Simulation summary

When Ru(C₂H₄)F₄* dissociation to RuF₄* + C₂H₄* on RuAl(100)-Al is calculated with harmonic transition-state theory on rev-vdW-DF2 (remark: this method missed its lab check on barriers; only an estimate, as no saddle converged), the log10(k$_{1}$/s⁻¹), forward step, T = 200 °C is 4.3, the log10(k$_{1}$/s⁻¹), forward step, T = 300 °C is 6.2, the log10(k$_{1}$/s⁻¹), forward step, T = 400 °C is 7.6 and the log10 of the reverse reaction rate per site in s⁻¹ at unit coverages and 300 °C is 8.2.
When the reaction CuO(iPr-amd)* → Cu(iPr-amd)* + O* on Cu(111) (iPr-amd: N,N'-diisopropylacetamidinate) is calculated with harmonic transition-state theory on RPBE//rev-vdW-DF2 (remark: the saddle has no imaginary mode on a rigid slab), the log10(k$_{1}$/s⁻¹), forward step, T = 200 °C is 4.0, the log10(k$_{1}$/s⁻¹), forward step, T = 300 °C is 5.5, the log10(k$_{1}$/s⁻¹), forward step, T = 400 °C is 6.6 and the log10 of the reverse reaction rate per site in s⁻¹ at unit coverages and 300 °C is 7.7.
When the reaction CH$_{3}$C(C)CH$_{2}$* + O* → CH$_{3}$C(C)CH* + OH* on the W(110) surface is calculated with harmonic transition-state theory on RPBE//rev-vdW-DF2, the base-10 logarithm of the per-site forward rate constant in s⁻¹ at 200 °C and unit coverages is 0.3, the base-10 logarithm of the per-site forward rate constant in s⁻¹ at 300 °C and unit coverages is 2.5, the base-10 logarithm of the per-site forward rate constant in s⁻¹ at 400 °C and unit coverages is 4.1 and the log10 of the reverse reaction rate per site in s⁻¹ at unit coverages and 300 °C is 7.9.
When the reaction H2* → 2 H* on Ru(0001) precovered with 1.3 (EtCp) per nm² (1.59 nm² cell) is calculated with harmonic transition-state theory on RPBE//rev-vdW-DF2 (remark: an adsorbed state may be short-lived), the log10(k$_{1}$/s⁻¹), forward step, T = 200 °C is 11.5, the log10(k$_{1}$/s⁻¹), forward step, T = 300 °C is 11.9 and the log10(k$_{1}$/s⁻¹), forward step, T = 400 °C is 12.1.